Simulation summary

formula & symmetry & theory & result \\
\hline
cubic CuLi₃ & Pm3̄m & DFT-PBEsol & logarithmically averaged phonon energy ħω_log 15.7 meV; London penetration depth λ_L in the clean limit 38 nm; superconducting coherence length in the clean limit 1868 nm; λ⟨ω²⟩ 248 meV² \\
cubic BiLa₃ & Pm3̄m & DFT-PBEsol & logarithmically averaged phonon energy ħω_log 7.7 meV; London penetration depth λ_L in the clean limit 58 nm; superconducting coherence length in the clean limit 70 nm; relative width of the superconducting gap distribution on the Fermi surface 20 %; λ⟨ω²⟩ 69 meV² \\
orthorhombic Al₂LiB₄ & Immm & DFT (r2SCAN) & logarithmically averaged phonon energy ħω_log 56.4 meV; electron–phonon coupling constant times mean square phonon energy in r2SCAN 1116 meV² \\
orthorhombic Ir₃Rh₂Sr₂B₄ & F222 & DFT-PBEsol & logarithmically averaged phonon energy ħω_log 25.8 meV; London penetration depth λ_L in the clean limit 77 nm; superconducting coherence length in the clean limit 46 nm; relative width of the superconducting gap distribution on the Fermi surface 92 %; λ⟨ω²⟩ 970 meV² \\
tetragonal LuSbTe & P4/nmm & DFT-PBEsol & logarithmically averaged phonon energy ħω_log 10.7 meV; λ⟨ω²⟩ 54 meV² \\
hexagonal Cu₂Ca₂P₂H & P6̄m2 & DFT-PBEsol & logarithmically averaged phonon energy ħω_log 26.1 meV; λ⟨ω²⟩ 693 meV² \\
orthorhombic PtPdAc₂ & Amm2 & DFT-PBEsol & logarithmically averaged phonon energy ħω_log 7.7 meV; λ⟨ω²⟩ 25 meV² \\
hexagonal molybdenum phosphide & P6̄m2 & DFT-PBEsol & logarithmically averaged phonon energy ħω_log 28.6 meV; λ⟨ω²⟩ 303 meV² \\
rhombohedral Ac₂PI & R3̄m & DFT-PBEsol & logarithmically averaged phonon energy ħω_log 8.8 meV; λ⟨ω²⟩ 39 meV² \\
Hf4RuPd & P4/mmm & DFT-PBEsol & logarithmically averaged phonon energy ħω_log 12.9 meV; London penetration depth λ_L in the clean limit 56 nm; superconducting coherence length in the clean limit 1065 nm; λ⟨ω²⟩ 91 meV² \\
Li2PdSi & F-43m & DFT-PBEsol & logarithmically averaged phonon energy ħω_log 19.4 meV; London penetration depth λ_L in the clean limit 31 nm; superconducting coherence length in the clean limit 1438 nm; λ⟨ω²⟩ 330 meV² \\
tetragonal Pt₂SrNaH₆ & P4/mmm & DFT-PBEsol & logarithmically averaged phonon energy ħω_log 68.3 meV; London penetration depth λ_L in the clean limit 34 nm; superconducting coherence length in the clean limit 1389 nm; relative width of the superconducting gap distribution on the Fermi surface 69 %; λ⟨ω²⟩ 3405 meV² \\
hexagonal MoScC₂ & P6₃/mmc & DFT-PBEsol & logarithmically averaged phonon energy ħω_log 25.8 meV; London penetration depth λ_L in the clean limit 75 nm; superconducting coherence length in the clean limit 3 nm; relative width of the superconducting gap distribution on the Fermi surface 27 %; λ⟨ω²⟩ 2613 meV² \\
Ir2BeSi & Fm-3m & DFT (r2SCAN) & logarithmically averaged phonon energy ħω_log 11.6 meV; electron–phonon coupling constant times mean square phonon energy in r2SCAN 103 meV² \\
orthorhombic GaTcZr & Imma & DFT-PBEsol & logarithmically averaged phonon energy ħω_log 15.8 meV; London penetration depth λ_L in the clean limit 58 nm; superconducting coherence length in the clean limit 523 nm; λ⟨ω²⟩ 144 meV² \\
cubic ordered LiMg₀.₅Zn₀.₅ & Fm3̄m & DFT-PBEsol & logarithmically averaged phonon energy ħω_log 13.7 meV; London penetration depth λ_L in the clean limit 33 nm; superconducting coherence length in the clean limit 943 nm; λ⟨ω²⟩ 236 meV² \\
vulcanite copper monotelluride & - & DFT-PBEsol & logarithmically averaged phonon energy ħω_log 6.7 meV; London penetration depth λ_L in the clean limit 45 nm; superconducting coherence length in the clean limit 1156 nm; relative width of the superconducting gap distribution on the Fermi surface 232 %; λ⟨ω²⟩ 45 meV² \\
cubic AlGaCu & F4̄3m & DFT-PBEsol & logarithmically averaged phonon energy ħω_log 18.9 meV; λ⟨ω²⟩ 170 meV² \\
trigonal Ti₃Se₄S₂ & P3̄m1 & DFT-PBEsol & logarithmically averaged phonon energy ħω_log 17.1 meV; London penetration depth λ_L in the clean limit 91 nm; superconducting coherence length in the clean limit 1527 nm; λ⟨ω²⟩ 167 meV² \\
rhombohedral Ti₃LiP₄ & R3̄m & DFT-PBEsol & logarithmically averaged phonon energy ħω_log 24.5 meV; London penetration depth λ_L in the clean limit 91 nm; superconducting coherence length in the clean limit 137 nm; relative width of the superconducting gap distribution on the Fermi surface 73 %; λ⟨ω²⟩ 437 meV² \\
cubic Be₂CuLi & Fm3̄m & DFT-PBEsol & logarithmically averaged phonon energy ħω_log 31.8 meV; London penetration depth λ_L in the clean limit 26 nm; superconducting coherence length in the clean limit 691 nm; relative width of the superconducting gap distribution on the Fermi surface 22 %; λ⟨ω²⟩ 747 meV² \\
hexagonal CuAs & P6₃/mmc & DFT-PBEsol & logarithmically averaged phonon energy ħω_log 11.3 meV; London penetration depth λ_L in the clean limit 33 nm; superconducting coherence length in the clean limit 205 nm; relative width of the superconducting gap distribution on the Fermi surface 37 %; λ⟨ω²⟩ 138 meV²; clean-limit depairing current density 45 MA/cm² \\
orthorhombic Cu₂TiP & Cmcm & DFT (r2SCAN) & logarithmically averaged phonon energy ħω_log 20.5 meV; clean-limit London penetration depth (r2SCAN) 64 nm; ξ_0 (clean limit, r2SCAN) 349 nm; relative spread of the superconducting gap Δ_k across the Fermi surface in r2SCAN 148 %; electron–phonon coupling constant times mean square phonon energy in r2SCAN 297 meV² \\
cubic LuLa₇ & Fm3̄m & DFT-PBEsol & logarithmically averaged phonon energy ħω_log 7.4 meV; London penetration depth λ_L in the clean limit 91 nm; superconducting coherence length in the clean limit 21 nm; relative width of the superconducting gap distribution on the Fermi surface 18 %; λ⟨ω²⟩ 81 meV² \\